Calculated properties

strained cells' stresses (r2SCAN) run on Mg5Se4S in Cmc21, temperature: 900, bands: hse06, carriers: electrons, doping: 19 finished: longitudinal modulus used as AMSET input = 75 GPa